Calculated properties

r2SCAN+rVV10 predicts that a C atom (in a molecule with no bond to the surface; bonded to 2 H and 2 C) of intact adsorbed Si(nPr)Cl3 on a-SiO2 (4.1 OH/nm²) (coverage 0.69 per nm²) (remark: one small patch, and a learned potential made the glass; the surface is metastable, as it has a lower form) has a shortest bond length C-H of 1.09 Å, a longest bond length C-H of 1.10 Å, a shortest bond length C-C of 1.52 Å, a longest bond length C-C of 1.53 Å and a height above the adsorbate-free surface's top heavy atom of -0.6 Å.
r2SCAN-D4//ωB97X-D3(BJ) gives the gas-phase ligand exchange BF3 + BCl3 → BClF2 + BCl2F (remark: not checked against measurements) a transition-state enthalpy at 298 K (relative to the separated reactants, singlet path, step 2 of 2) of 52.7 kJ/mol.
DFT (r2SCAN) gives F_O in low-density a-InGaZnO4 (5.53 g/cm³) (charge -1, as a fluoride ion, with two electrons trapped near it, with F bonded to In at 2.13 Å, Zn at 2.13 Å, Zn at 2.25 Å) (remark: a learned potential made the glass; in a larger cell the conduction band may take its electrons) a highest harmonic wavenumber of the defect's atoms, with the host held of 368 cm-1 and a Bader charge of that F of -0.77 e.
rev-vdW-DF2 predicts that the molybdenum (111) surface with adsorbed CO (1.2 nm² cell) has a work function (0.8 per nm²) of 4.44 eV, a mean Bader charge per adsorbate (0.8 per nm²) of -1.11 e, a work function (3.3 per nm²) of 4.95 eV, a mean Bader charge per adsorbate (3.3 per nm²) of -1.15 e, a work function (5.8 per nm²) of 5.48 eV and a mean Bader charge per adsorbate (5.8 per nm²) of -1.05 e.
hybrid DFT (HSE06) gives an O vacancy with added H near the interface of SiO2 on the polar faces of 4H-SiC (0.9 Å into the amorphous SiO2 from interface 1, the Si face, (0001), of 4H-SiC against SiO2) (remark: one site in one model; not checked against measurements) a binding energy (positive if bound) relative to interstitial H 4.1 Å into the amorphous SiO2 (Fermi level at the VBM of 4H-SiC) of 0.30 eV and a binding energy (positive if bound) relative to interstitial H 4.1 Å into the amorphous SiO2 (Fermi level at mid-gap of 4H-SiC) of 1.00 eV.
PBEsol + dilute-defect thermodynamics with r2SCAN vibrations predicts that Lu_Si–Si_i defect pair in orthorhombic lutetium monosilicide in Cmcm (lowest such form found) (remark: not checked against measurements) has a log10 of the equilibrium concentration per lattice site at 400 °C (stoichiometric crystal) of -45.5, a log10 of the equilibrium concentration per lattice site at 400 °C (0.2 at.% excess Lu) of -31.6 and a log10 of the equilibrium concentration per lattice site at 400 °C (0.2 at.% excess Si) of -52.8.
DFT (r2SCAN) gives the Σ17 (530)[001] symmetric tilt grain boundary in C11b MoSi2 (remark: not checked against measurements) a work of separation of 3.18 J/m².
scalar-relativistic r2SCAN gives an isolated pair of neutral Mg and Zn atoms (lowest electronic state found) an energy of the next electron configuration found above the lowest (1.8 Å apart) of 0.02 eV, an energy of the next electron configuration found above the lowest (2 Å apart) of 0.37 eV, an energy of the next electron configuration found above the lowest (2.2 Å apart) of 0.69 eV and an energy of the next electron configuration found above the lowest (2.4 Å apart) of 0.99 eV.
DFT (r2SCAN) gives the Ru adatom on Al/Ru-terminated Os2Al3-type Ru2Al3(110) (ideal cut) (remark: this method missed its lab check on pure metals' adatoms; its lowest form is Ru on Al's site plus Al adatom; uses lower magnetic states in which it wasn't relaxed; this ideal face wouldn't be stable in equilibrium) a migration barrier (along [-110]) of 1.00 eV, an activation energy of diffusion, formation plus migration (along [-110], stoichiometric crystal at 300 °C) of 2.61 eV, a migration barrier counted from the lowest metastable state on its path (along [-110]) of 0.28 eV, a saddle-point energy relative to the unreconstructed defect (along [-110]) of 0.33 eV, a migration barrier (across [-110]) of 1.33 eV and an activation energy of diffusion, formation plus migration (across [-110], stoichiometric crystal at 300 °C) of 2.93 eV.
harmonic transition-state theory on rev-vdW-DF2 predicts that BH2F* dissociation to BHF* + H* at the (0001) surface of ruthenium (remark: this method missed its lab check on barriers; a bond is so stretched that an adsorbate may be little more than its pieces; a reactant or product has no intact minimum) has a log10 of the forward rate constant in s⁻¹ (200 °C) of 12.4, a log10 of the forward rate constant in s⁻¹ (300 °C) of 12.5 and a log10 of the forward rate constant in s⁻¹ (400 °C) of 12.6.
HSE06 on r2SCAN geometries gives an O atom (bonded to 3 In and 1 Zn; 2.74 Å from the defect) at interstitial H (charge +1; as a hydroxyl; nearest metals In at 2.6 Å, In at 2.6 Å, Ga at 2.7 Å, In at 3.1 Å and Zn at 3.2 Å) in In-Ga-Zn oxide (amorphous, 10:1:1 metal atomic ratio) (remark: such values missed their lab check; a learned potential made the glass) a quadrupole coupling C_Q of ¹⁷O of -2.08 MHz.
rev-vdW-DF2 gives the band of the rock of CH3 bonded to Si (mixed with the antisymmetric Si-C stretch of CH3 bonded to Si; the 3rd highest in wavenumber of 3 such; 3 modes per cell) at the reacting site after the step Si-H* + SiMe3(NMe2) → Si-SiMe3* + HNMe2 on H-passivated Si(100)-2×1 surface made up of H–Si–Si–H dimers (1.2 nm² cell) (remark: the product may have lower forms) a harmonic wavenumber (intensity-weighted mean) of 675 cm-1.